Computed values

## tetragonal BaPbO2 [P4/mmm]
MACE-MPA-0 (machine-learned potential) results
average volume per atom: 20.1 Å³/atom

## Ge7SiC8 [R3m], at 1.5 GPa
rev-vdW-DF2 results
average volume per atom: 12.3 Å³/atom